Simulation summary

PBEsol (partly with r²SCAN force constants) + T-matrix and Boltzmann transport run on beta-silicon carbide, Ta incorporated on the C sublattice, defect charge +1, Ta in a relaxed off-site position, scattering by free carriers excluded, 1e20 defects per cm³, at 300 K within the RTA (remark: the same calculation in r2SCAN missed its lab check on dopants that give free carriers; the defect's scattering is probably a little low; may not be converged in the phonon mesh; from a small supercell, whose images affect the defect strongly) finished: phonon frequency (below which 50% of the heat is carried) = 2.5 THz, phonon mean free path (below which 50% of the heat is carried) = 210 nm
PBEsol (partly with r²SCAN force constants) + T-matrix and Boltzmann transport run on cubic diamond (carbon), Mo at a substitutional site, neutral defect with 2 unpaired electrons, concentration 1 × 10²⁰ cm⁻³, T = 300 K, RTA (remark: the same calculation in r2SCAN missed its lab check; leaves out scattering by the defect's spin or reorientation; from a small supercell, whose images affect the defect strongly) finished: phonon frequency (below which 50% of the heat is carried) = 11 THz, phonon mean free path (below which 50% of the heat is carried) = 160 nm